Simulation summary

At the vdW-DF3-opt2 level, Cu3NbSeTe3 (R3m) shows an electron band mass of 0.98 mₑ. According to PBEsol+D3(BJ), C₈H₁₀N₂O₆ (P1) has an electron band mass of 6.16 mₑ. At the vdW-DF-C09 level, rock-salt RbF (+2% uniaxial strain along [001]) shows an electron band mass of 0.46 mₑ. According to r2SCAN, MoAl₆O₁₂ (R3̄) (remark: doubtful) has an electron band mass of 6.67 mₑ. According to PBEsol, Hf2Ag2ZnF14 (C2/m) (at 7.5 GPa) has an electron band mass of 1.52 mₑ. According to LDA, CS₂ (Cmce) (at 1 GPa) has an electron band mass of 0.52 mₑ. At the PBEsol level, Cu₂SrSiS₄ (P4̄2c) (at 3 GPa) (remark: doubtful) shows an electron band mass of 0.28 mₑ. At the TASK level, Ge6SnSi3C6 (Pm) shows an electron band mass of 0.27 mₑ. At the HSE06 level, Ga₂CuPS₂ (I4̄m2) (+1.5% uniaxial strain along [001]) shows an electron band mass of 0.20 mₑ. According to r2SCAN, TiMnBr₆ (R3̄) (remark: doubtful) has an electron band mass of 1.37 mₑ. According to LDA, GaInBa₂O₅ (Cm) (+1% biaxial strain in the (001) plane) has an electron band mass of 0.30 mₑ. At the PBEsol level, ZrGa2F8 (C2/m) shows an electron band mass of 0.98 mₑ. At the rVV10 level, C4MnNS5 (C2/c) (at 1 GPa) shows an electron band mass of 1.96 mₑ. At the r2SCAN+D3(BJ) level, C₈H₄N₂S₂ (P2₁/c) (at 2 GPa) (remark: doubtful) shows an electron band mass of 3.93 mₑ. At the r2SCAN level, Pb2ZrHfO6 (P4mm) shows an electron band mass of 0.33 mₑ. According to PBEsol+D3(BJ), C₆HCl₂N₃O₆ (C2) (at 1.5 GPa) (remark: doubtful) has an electron band mass of 7.09 mₑ. According to rev-vdW-DF2, BiSe2 (C2/m) (-3.6% uniaxial strain along [010], other dimensions held) has an electron band mass of 0.21 mₑ. At the PBEsol level, YBi₂S₄Cl (C2/m) (at 1.5 GPa) shows an electron band mass of 0.23 mₑ. According to WC, Cd₂Pb₂SSe₃ (Cm) (remark: doubtful) has an electron band mass of 0.20 mₑ. At the MS-PBEl level, MgSr₂BaTe₄ (P2/m) shows an electron band mass of 0.20 mₑ. At the LDA (VWN) level, VGaO₄ (Cmmm) shows an electron band mass of 0.72 mₑ. According to SOGGA11, PS3F (Pc) has an electron band mass of 2.17 mₑ. According to rVV10, C16H10HgN4O2 (P-1) (at 1.5 GPa) has an electron band mass of 0.81 mₑ. At the TPSS level, W₂SrBaO₈ (I4̄) (remark: doubtful) shows an electron band mass of 3.08 mₑ.